Calculated properties

gas-phase ion-pair formation e⁻ + CoCp(C2Me2)(CO) → Co(C2Me2)(CO)⁺ + Cp⁻ + e⁻, C2Me2: 2-butyne by B2GP-PLYP-D3(BJ)//ωB97X-D3(BJ) (remark: not checked against measurements) -> thermodynamic threshold energy at 0 K 8.33 eV
gas-phase dissociative ionization e⁻ + P(OH)(OiPr)2 → P(OH)(OiPr) + OiPr⁺ (rearranged) + 2 e⁻ by ωB97M-V//ωB97X-D3(BJ) (remark: not checked against measurements) -> thermodynamic threshold energy at 0 K 9.64 eV
gas-phase dissociative ionization e⁻ + AlMe2(NC4H8) → AlMe(NC4H8) + CH3⁺ + 2 e⁻, ligand: pyrrolidino by B2GP-PLYP-D3(BJ)//ωB97X-D3(BJ) (remark: not checked against measurements) -> thermodynamic threshold energy at 0 K 13.27 eV
gas-phase ion-pair formation e⁻ + NbO(OH)(OiPr)2 → NbO(OH)(OiPr)⁻ + OiPr⁺ (rearranged) + e⁻ by PBE0-D3(BJ)//ωB97X-D3(BJ) (remark: not checked against measurements) -> thermodynamic threshold energy at 0 K 9.47 eV
gas-phase dissociative electron attachment e⁻ + SeMe(NEt2) → Se(NEt2) + CH3⁻ by ωB97M-V//ωB97X-D3(BJ) (remark: not checked against measurements) -> thermodynamic threshold energy at 0 K 2.15 eV
gas-phase dissociative electron attachment e⁻ + Mg(EtCp)F → Mg(EtCp)⁻ + F by PBE0-D3(BJ)//ωB97X-D3(BJ) (remark: not checked against measurements) -> thermodynamic threshold energy at 0 K 4.90 eV
gas-phase dissociative electron attachment e⁻ + SePhCl → SeCl⁻ + Ph by ωB97M-V//ωB97X-D3(BJ) (remark: not checked against measurements) -> thermodynamic threshold energy at 0 K 0.70 eV
F⁻ + VF4⁺ ion-pair channel of gas-phase VF5 under electron impact by CCSD(T)//ωB97X-D3(BJ) (remark: not checked against measurements; some of this molecule's thresholds have a large triples correction) -> thermodynamic threshold energy at 0 K 9.76 eV
the gas-phase ion-pair formation e⁻ + W(CO)5(py) → W(CO)4(py)⁻ + CO⁺ + e⁻, py: pyridine by B2GP-PLYP-D3(BJ)//ωB97X-D3(BJ) (remark: not checked against measurements) -> thermodynamic threshold energy at 0 K 14.42 eV
gas-phase dissociative ionization e⁻ + SbCl2(OiPr) → SbCl(OiPr)⁺ + Cl + 2 e⁻ by PBE0-D3(BJ)//ωB97X-D3(BJ) (remark: not checked against measurements) -> thermodynamic threshold energy at 0 K 10.99 eV
the gas-phase dissociative electron attachment e⁻ + Zr(OMe)4(SMe2) → Zr(OMe)3(SMe2)⁻ (as loosely held pieces) + OCH3 by ωB97M-V//ωB97X-D3(BJ) (remark: not checked against measurements) -> thermodynamic threshold energy at 0 K 4.64 eV
the gas-phase dissociative electron attachment e⁻ + MgCl(NEtMe) → MgCl + NEtMe⁻ by ωB97M-V//ωB97X-D3(BJ) (remark: not checked against measurements) -> thermodynamic threshold energy at 0 K 2.39 eV